First-principles data

We ran r2SCAN+rVV10 on CaFeSi (space group P4/nmm) and found that its density is 3.61 g cm⁻³, its ΔE vs. competing phases is 61 meV/atom, its cohesive energy E$_{c}$ is 4.35 eV per atom and its DOS at E$_{F}$ is 0.10 per eV per atom.
When SrHgF$_{3}$ (space group I4/mmm, No. 139) is calculated with DFT-r2SCAN, the density is 6.25 g cm⁻³ and the cohesive energy E$_{c}$ is 4.04 eV per atom.
We ran DFT-r2SCAN on NbTe$_{2}$Br$_{6}$ (space group P$\bar{1}$, No. 2) and found that its density is 3.79 g cm⁻³, its ΔE vs. competing phases is 22 meV/atom and its cohesive energy E$_{c}$ is 2.83 eV per atom.
We ran DFT-r2SCAN on ThCr2Si2-type BaPd2As2 (space group I4/mmm) and found that its density is 7.80 g cm⁻³, its cohesive energy E$_{c}$ is 4.02 eV per atom and its DOS at E$_{F}$ is 0.425 per eV per atom.
When CsBaScTe3 (space group Cmcm) is calculated with DFT-PBE, the density is 3.94 g cm⁻³, the ΔE vs. competing phases is 40 meV/atom and the cohesive energy E$_{c}$ is 3.70 eV per atom.
We ran r2SCAN+rVV10 on FrLaS$_{2}$ (space group P6$_{3}$/mmc, No. 194) and found that its density is 5.32 g cm⁻³.
When Sr$_{3}$Rh$_{8}$B$_{6}$ (space group Fmmm, No. 69) is calculated with DFT-r2SCAN, the density is 8.05 g cm⁻³, the ΔE vs. competing phases is -2 meV/atom, the cohesive energy E$_{c}$ is 5.69 eV per atom and the DOS at E$_{F}$ is 0.27 per eV per atom.
We ran r2SCAN+U on ZnFeInO$_{4}$ (space group R3m, No. 160) and found that its density is 6.00 g cm⁻³ and its ΔE vs. competing phases is 10 meV/atom.